First-principles data

When tetragonal ordered W0.75Mo0.25O3 (P4, tetragonal) (biaxial ε∥ = -3.6%, (100) plane) is calculated with PET-MAD-S 1.6 (machine-learned potential), the elastic strain energy is 19.78 meV atom⁻¹ and the average in-plane stress (tensile positive) is -6.916 GPa.
We ran GGA-PBE on monoclinic ordered Mg0.375Zn0.625O (Pm, monoclinic) (under +2.25% shear between [001] and [010]) and found that its elastic strain energy is 0.828 meV atom⁻¹ and its tangential stress is 0.955 GPa.
When monoclinic WTaSe4 (C2/m, monoclinic) (biaxial ε∥ = -1.5%, (100) plane) is calculated with optB88-vdW, the elastic strain energy is 6.459 meV atom⁻¹ and the average in-plane stress (tensile positive) is -3.158 GPa.
When monoclinic ordered Mg0.5Zn0.5SiO3 (Cm, monoclinic) (uniaxially strained by +2% along [010]) is calculated with GGA-PBEsol, the elastic strain energy is 3.599 meV atom⁻¹ and the axial stress under uniaxial loading (tensile positive) is 5.765 GPa.
When stannite SnMnCu2S4 (biaxial ε∥ = -1.5%, (100) plane) is calculated with PET-OMat-S (machine-learned potential), the elastic strain energy is 1.835 meV atom⁻¹ and the average in-plane stress (tensile positive) is -0.953 GPa.
We ran MACE-MPA-0 (machine-learned potential) on orthorhombic PbTiBa2O6 (Amm2, orthorhombic) (under +4.5% shear between [001] and [010]) and found that its elastic strain energy is 3.262 meV atom⁻¹ and its tangential stress is 1.492 GPa.
We ran r²SCAN on tetragonal InSc2YN4 (I-4m2, tetragonal) (biaxial ε∥ = +1.5%, (001) plane) and found that its elastic strain energy is 6.100 meV atom⁻¹ and its average in-plane stress (tensile positive) is 5.003 GPa.
We ran Stillinger-Weber (force field) on a 2D form of MoTe2 (+4% in-plane biaxial strain) and found that its elastic strain energy is 36.00 meV atom⁻¹ and its avg. in-plane σ2D (tension > 0) is 3.591 N/m.
When rhombohedral GaFe3O6 (R3, rhombohedral) (biaxial ε∥ = +1%, (0001) plane) is calculated with MACE-MPA-0 (machine-learned potential), the elastic strain energy is 1.950 meV atom⁻¹ and the average in-plane stress (tensile positive) is 2.976 GPa.
When MgCd3Zn2S6 (P3m1) (-1.5% uniaxial strain along [1-100]) is calculated with GGA-PBE, the elastic strain energy is 0.990 meV atom⁻¹ and the axial stress under uniaxial loading (tensile positive) is -0.836 GPa.
When orthorhombic Nb2TaZr2N5 (Imm2, orthorhombic) (uniaxially strained by +2% along [100]) is calculated with r²SCAN (remark: doubtful), the elastic strain energy is 4.021 meV atom⁻¹.
We ran PW91 on tetragonal ordered Sc0.5In0.5N (P4/mmm, tetragonal) (-3% uniaxial deformation along [110], cell otherwise fixed) and found that its elastic strain energy is 12.42 meV atom⁻¹ and its axial stress under uniaxial loading (tensile positive) is -11.05 GPa.